V<sub>6</sub>CN<sub>5</sub> in Amm2 by N12 => volume per atom 9.0 Å³ per atom
SrCaI4 in P2/m, +1% biaxial strain in the (100) plane by SevenNet-0+D3(BJ) (machine-learned potential) => volume per atom 42.0 Å³ per atom